Computed values

tetragonal Ca2ZnSi2O7 (space group P-421m, No. 113) was studied in HSE06+D3, where its heat of formation equals -2.93 eV/atom.
Within DFT (PBE), xenotime yttrium phosphate (space group I41/amd, No. 141) is found to have a heat of formation of -3.02 eV/atom.
1:2 ordered perovskite barium magnesium tantalate was studied in r2SCAN+D4, where its heat of formation equals -3.36 eV/atom.
Within vdW-DF2, cubic CoSe2 (space group Pa-3) is found to have a heat of formation of -0.19 eV/atom. In the lab, it shows a formation enthalpy of -92.5 kJ/mol (298.15 K, from cell measurements at 343 to 431 K, electrochemical cell).